Computed values

At the HSE06 level, the lanthanum yttrium copper sulfide LaYCu$_{2}$S$_{4}$ (space group P-3m1, trigonal) (+1.5% (11-20) biaxial strain, out-of-plane dimension fixed) shows a computed smallest direct gap of 3.365 eV.
According to PBEsol, TaAu (space group P4/nmm) has a volume of 17.2 Å³/atom.
At the PET-MAD-S 1.6 (machine-learned potential) level, chalcopyrite CuBSe$_{2}$ (space group I-42d, tetragonal) (under uniaxial strain of +3% in the [110] direction) shows an energy relative to the unstrained cell of 5.842 meV/atom and a uniaxial stress, positive in tension of 3.608 GPa.
At the r2SCAN level, the sodium tantalum selenide NaTaSe$_{2}$ (space group P-6m2, hexagonal) shows a lattice constant a of 3.535 Å, a lattice constant c of 7.512 Å, a density of 7.392 g/cm³ and a mean distance to the nearest neighbour of 2.700 Å.
At the HSE06 level, Y4Co2Pt2BC (space group I4/mmm) shows a volume of 17.9 Å³/atom.
According to HSE12, GeSiC (space group Imm2) (-1.5% uniaxial strain along [100]) (remark: doubtful) has a computed band gap of 0.38 eV.
According to MACE-MPA-0+D3(BJ) (machine-learned potential), hafnium monosulfide (space group I4$_{1}$md, tetragonal) (under biaxial strain of -1% in the (001) plane) has a volume of 16.7 Å³/atom.
According to EAM (force field), L12 Pt3Ag (space group Pm-3m) (+1% uniaxial strain along [110]) has an energy relative to the unstrained cell of 0.850 meV/atom and a uniaxial stress, positive in tension of 1.763 GPa.
According to PBEsol, the Mo-W-Mn-Pt compound MoW$_{2}$Mn$_{6}$Pt$_{3}$ (space group C2/m, monoclinic) has a magnetic moment of 0.45 μB/atom.
According to PET-MAD-S 1.6 (machine-learned potential), MgScZr (space group I4mm) has an elastic constant C44 of 49.77 GPa, a Poisson's ratio (Hill average) of 0.305, a longitudinal speed of sound in a polycrystal of 4.822 km/s, a transverse speed of sound in a polycrystal of 2.554 km/s and an elastic Debye temperature of 296.6 K.
At the PBEsol level, Mg2Si (space group Fm-3m) (-3.6% uniaxial strain along [001], other dimensions held) shows an energy relative to the unstrained cell of 10.74 meV/atom and a uniaxial stress, positive in tension of -4.609 GPa.
At the HSE06 level, the molybdenum titanium vanadium carbide Mo$_{3}$TiV$_{2}$C$_{6}$ (space group P3m1, trigonal) shows a volume of 9.6 Å³/atom.